{"formula": "Ga3Cu2Y", "sg": "P6/mmm, No. 191", "xc": "r²SCAN", "interband ε_2 at 0.5 eV": 25, "interband ε_2 at 0.75 eV": 18, "interband ε_2 at 1 eV": 20, "interband ε_2 at 1.25 eV": 27, "interband ε_2 at 1.5 eV": 32, "interband ε_2 at 2 eV": 33}
{"formula": "Bi2Po2S", "sg": "R-3m, No. 166", "xc": "r²SCAN+rVV10", "in-plane (ab) hole effective mass [mₑ]": 0.18, "hole effective mass along [001] [mₑ]": 0.10}
{"formula": "ordered Hf0.5Zr2.5In2", "sg": "P4/mmm, No. 123", "xc": "r²SCAN", "remark": "metallic, and in good metals electrons carry most of the heat", "Pugh's ratio B/G": 1.92, "compressional wave velocity [km/s]": 4.56, "transverse elastic wave velocity v_t [km/s]": 2.53, "average sound velocity [km/s]": 2.82, "Debye temperature (Θ_D) [K]": 298, "minimum lattice thermal conductivity [W/m-K]": 0.68}
{"formula": "LaCuO3", "sg": "Ama2", "xc": "r²SCAN", "effective mass of electrons [mₑ]": 2.90}
{"formula": "CrLaF7", "sg": "P2_1/c, No. 14", "xc": "r²SCAN+U", "saturation magnetic polarisation J_s [T]": 0.17}
{"formula": "NbO(PO4) (niobium oxyphosphate)", "sg": "Cc, No. 9", "xc": "r²SCAN", "minimum P–O interatomic distance [Å]": 1.52, "minimum Nb–O interatomic distance [Å]": 1.77}
{"formula": "IrRu5V4", "sg": "C2/m, No. 12", "xc": "r²SCAN", "theoretical E_g (with SOC) [eV]": 0.00}
{"formula": "Al7Au2Ba3", "sg": "R-3m, No. 166", "xc": "r²SCAN", "formation energy from the elements [eV/atom]": -0.38}
{"formula": "Ba2Fe6O11", "sg": "Pnnm", "xc": "r²SCAN+U", "dE_g/dP [meV/GPa]": -7.1, "theoretical hydrostatic deformation potential of the gap (dE_g/dlnV) [eV]": 0.70, "theoretical rate of change of the minimum vertical gap with the natural logarithm of volume [eV]": 0.84, "d ln M/d ln V": 0.09, "bulk modulus (K) [GPa]": 97.7}
{"formula": "PbMgRbCs", "sg": "Ama2, No. 40", "xc": "r²SCAN", "electron density-of-states effective mass [mₑ]": 0.13, "effective density of states in the conduction band at 300 K [per cm³]": 1.2e+18, "ΔE to next CB [eV]": 0.24, "m_h* [mₑ]": 2.0, "density of states effective mass of holes [mₑ]": 3.5, "effective density of states in the valence band at 300 K [per cm³]": 1.7e+20}
{"formula": "Cs2GeCl4", "sg": "I4/mmm, No. 139", "xc": "r²SCAN+rVV10", "electron effective mass in the ab plane [mₑ]": 0.23, "effective electron mass in the c direction [mₑ]": 8.3}
{"formula": "Na2Zn3(SeO3)4", "sg": "C2/c", "xc": "r²SCAN", "minimum Se–O interatomic distance [Å]": 1.66, "minimum Zn–O interatomic distance [Å]": 1.94, "minimum Na–O interatomic distance [Å]": 2.37}